Zr2SbP (P63/mmc), r2SCAN structure by r2SCAN meta-GGA => areal ballistic conductance for transport normal to the (0001) plane 0.165 ×10¹⁵ S/m², areal ballistic conductance for transport normal to the (10-10) plane 0.204 ×10¹⁵ S/m², areal ballistic conductance for transport normal to the (11-20) plane 0.208 ×10¹⁵ S/m², areal ballistic conductance for transport normal to the (10-11) plane 0.204 ×10¹⁵ S/m²
orthorhombic palladium monogermanide, r2SCAN-relaxed structure, b < a < c by LAK => areal ballistic conductance for transport normal to the (111) plane 0.520 ×10¹⁵ S/m²
Hf2Rh (Fd-3m), r2SCAN structure by r2SCAN+SOC => areal ballistic conductance for transport normal to the (001) plane 0.283 ×10¹⁵ S/m², areal ballistic conductance for transport normal to the (110) plane 0.313 ×10¹⁵ S/m², areal ballistic conductance for transport normal to the (111) plane 0.328 ×10¹⁵ S/m²
AlB2-type LuB2 (P6/mmm), r2SCAN structure by r2SCAN+SOC => areal ballistic conductance for transport normal to the (0001) plane 0.620 ×10¹⁵ S/m², areal ballistic conductance for transport normal to the (10-10) plane 0.708 ×10¹⁵ S/m², areal ballistic conductance for transport normal to the (11-20) plane 0.705 ×10¹⁵ S/m², areal ballistic conductance for transport normal to the (10-11) plane 0.693 ×10¹⁵ S/m²
MgPt5P (P4/mmm), geometry optimized at the r²SCAN level by r2SCAN meta-GGA => areal ballistic conductance for transport normal to the (001) plane 0.475 ×10¹⁵ S/m², areal ballistic conductance for transport normal to the (100) plane 0.480 ×10¹⁵ S/m², areal ballistic conductance for transport normal to the (110) plane 0.487 ×10¹⁵ S/m², areal ballistic conductance for transport normal to the (101) plane 0.492 ×10¹⁵ S/m², areal ballistic conductance for transport normal to the (111) plane 0.496 ×10¹⁵ S/m²
IrCuAl2 (Cmme), r2SCAN structure, axes a < c < b by LAK => areal ballistic conductance for transport normal to the (111) plane 0.0971 ×10¹⁵ S/m²
CaZn2Al2 (I4/mmm), r2SCAN structure by LAK => areal ballistic conductance for transport normal to the (001) plane 0.573 ×10¹⁵ S/m², areal ballistic conductance for transport normal to the (100) plane 0.634 ×10¹⁵ S/m², areal ballistic conductance for transport normal to the (110) plane 0.636 ×10¹⁵ S/m², areal ballistic conductance for transport normal to the (101) plane 0.659 ×10¹⁵ S/m², areal ballistic conductance for transport normal to the (111) plane 0.644 ×10¹⁵ S/m²
TaB (Cmcm), r2SCAN structure, axes c < a < b by HSE06 hybrid DFT => areal ballistic conductance for transport normal to the (111) plane 0.490 ×10¹⁵ S/m²
HfNiAl (P-62m), geometry optimized at the r²SCAN level by HSE06 hybrid DFT => areal ballistic conductance for transport normal to the (0001) plane 0.585 ×10¹⁵ S/m², areal ballistic conductance for transport normal to the (10-10) plane 0.0908 ×10¹⁵ S/m², areal ballistic conductance for transport normal to the (11-20) plane 0.0903 ×10¹⁵ S/m², areal ballistic conductance for transport normal to the (10-11) plane 0.509 ×10¹⁵ S/m²
Na2In (C2221), r2SCAN cell and atomic positions, with b > c > a by HSE06 hybrid DFT (remark: its Fermi surface is small, so slight doping could change this greatly) => areal ballistic conductance for transport normal to the (001) plane 0.0252 ×10¹⁵ S/m², areal ballistic conductance for transport normal to the (100) plane 0.0240 ×10¹⁵ S/m², areal ballistic conductance for transport normal to the (010) plane 0.0190 ×10¹⁵ S/m², areal ballistic conductance for transport normal to the (110) plane 0.0225 ×10¹⁵ S/m², areal ballistic conductance for transport normal to the (101) plane 0.0247 ×10¹⁵ S/m², areal ballistic conductance for transport normal to the (011) plane 0.0242 ×10¹⁵ S/m²
LaSn (Cmcm), r²SCAN geometry, c < a < b setting by HSE06 hybrid DFT => areal ballistic conductance for transport normal to the (001) plane 0.529 ×10¹⁵ S/m², areal ballistic conductance for transport normal to the (100) plane 0.141 ×10¹⁵ S/m², areal ballistic conductance for transport normal to the (010) plane 0.236 ×10¹⁵ S/m², areal ballistic conductance for transport normal to the (110) plane 0.157 ×10¹⁵ S/m², areal ballistic conductance for transport normal to the (101) plane 0.397 ×10¹⁵ S/m², areal ballistic conductance for transport normal to the (011) plane 0.499 ×10¹⁵ S/m²
β1-NiZn (P4/mmm) by TASK (remark: not checked against measurements) => areal ballistic conductance for transport normal to the (001) plane 1.05 ×10¹⁵ S/m², areal ballistic conductance for transport normal to the (100) plane 0.688 ×10¹⁵ S/m², areal ballistic conductance for transport normal to the (110) plane 0.596 ×10¹⁵ S/m², areal ballistic conductance for transport normal to the (101) plane 0.785 ×10¹⁵ S/m², areal ballistic conductance for transport normal to the (111) plane 0.735 ×10¹⁵ S/m², orientation-averaged ballistic conductance per unit area 0.769 ×10¹⁵ S/m²